DFT results

PBEsol + non-self-consistent spin-orbit coupling on rescaled r²SCAN geometries run on rhenium (P6_3/mmc), unsupported (0001) film with a thickness of 0.67 nm, made, conduction along [11-20] at 300 K, 3 atomic planes thick (remark: not checked against measurements) finished: ballistic conductance per unit width for a Fermi level shift of -0.2 eV = 13.1 G₀/nm, ballistic conductance per unit width for a Fermi level shift of -0.1 eV = 14.1 G₀/nm, ballistic conductance per unit width for a Fermi level shift of +0.1 eV = 14.0 G₀/nm, ballistic conductance per unit width for a Fermi level shift of +0.2 eV = 12.9 G₀/nm
rev-vdW-DF2 on r²SCAN+rVV10 geometries run on one H2O molecule on free-standing graphene with a six-atom hole (one ring) (remark: r2SCAN+rVV10 missed its lab check on the few such cases measured; the molecule can also react with the sheet) finished: energy of the physisorbed state relative to the separated adsorbate and surface = -0.257 eV
DFT (r2SCAN) run on a-In-Ga-O (cation ratio In:Ga = 3:1), In atom (bonded to 5 O; 3.70 Å from the defect) at an O vacancy (charge +2; the missing O was bonded to 4 In; nearest metals In at 2.1 Å, In at 2.2 Å, In at 2.4 Å, In at 2.6 Å and In at 3.5 Å) (remark: such values missed their lab check, which had only other elements; a learned potential made the glass; the structure isn't a minimum in HSE06) finished: C_Q (e²qQ/h) of ¹¹⁵In = 285 MHz, quadrupolar asymmetry parameter ηQ = 0.56
r²SCAN+rVV10 run on h-BN-like AlN with 4.17% Fe substitution on the cation sublattice, layers constrained to be planar, zero external stress, random alloy modelled by one Al46Fe2N48 SQS (remark: not checked against measurements) finished: a-axis length = 3.295 Å, lattice parameter c = 4.145 Å
r²SCAN-D4/SMD//B3LYP-D4 run on Si-Ge bond oxidation in SiGe (modeled as a Si(OH)3-Ge(GeH3)3 cluster) by peracetic acid (PAA) in aqueous solution, explicit solvation by 3 extra waters, 1 molar etchant, oxidation in more than one elementary step (remark: this method missed its lab check; in ωB97M-V/SMD it lies below a neighboring minimum, so is no barrier from that side) finished: ΔG of TS2 vs. separated reactants (H transfer, 25 °C) = 39.4 kJ mol⁻¹
ωB97M-V/SMD//B3LYP-D4 run on aqueous SiH(OH)2-H + OH⁻ reaction (Si-H bond broken), 1 M etchant, 3 more waters treated explicitly, associative channel (remark: this method missed its lab check; the change with temperature is unreliable) finished: Gibbs energy of activation at 80 °C taken as the largest increase from the reactants or any preceding minimum = 50.2 kJ mol⁻¹, decadic logarithm of the Eyring–Polanyi rate per bond in s⁻¹ at 80 °C with etchant at 1 mol dm⁻³ = 5.4
r²SCAN ΔSCF on r²SCAN+rVV10 geometries run on wurtzite ZnO(10-10) fluorinated to 11.9 F/nm², surface Zn atom (bonded to 2 F and O, and to S of the adsorbate; 0.2 Å below the adsorbate-free surface's top heavy atom) beside intact adsorbed EtSH, coverage 0.75 × 10¹⁴ cm⁻² (remark: its lab check passed, but had no case like this; the surface is metastable, as it has a lower form; a bond of the surface opens) finished: XPS chemical shift of Zn 2p3/2 from the substrate component = 0.84 eV, ΔBE_initial(Zn 2p3/2) vs. substrate peak = 0.30 eV, final-state term of ΔEB(Zn 2p3/2) relative to the substrate peak = 0.54 eV
HSE06 on r²SCAN geometries run on a-Ga-Zn-O (cation ratio Ga:Zn = 5:1), O atom (bonded to 3 Ga and 1 Zn; to 2 Ga and 1 Zn without the defect; 2.88 Å from the defect) at an O vacancy (charge +2; the missing O was bonded to 2 Ga and 1 Zn; nearest metals Zn at 2.2 Å, Ga at 2.4 Å, Ga at 2.9 Å, Zn at 3.3 Å and Ga at 3.3 Å) (remark: such values missed their lab check; a learned potential made the glass; includes a lasting rearrangement of the glass) finished: C_Q (e²qQ/h) of ¹⁷O = 5.74 MHz